Computed values

- wurtzite gallium mononitride, Zn–Fe defect pair (ZnGa–FeGa), net spin 4 μB at charge 0 and 5 μB at charge -1, in a metastable form at charge 0: r2SCAN (remark: such values missed their lab check) E_rel (q = 0, from the q = -1 geometry) 0.32 eV, Huang–Rhys factor for lattice relaxation after the charge-state change -1 → 0, evaluated in charge state 0 6.1, effective vibrational energy ħΩ of the charge 0 state along the 0/-1 configuration coordinate 40 meV, E_rel (q = -1, from the q = 0 geometry) 0.43 eV, Huang–Rhys factor for lattice relaxation after the charge-state change 0 → -1, evaluated in charge state -1 7.5, effective vibrational energy ħΩ of the charge -1 state along the 0/-1 configuration coordinate 48 meV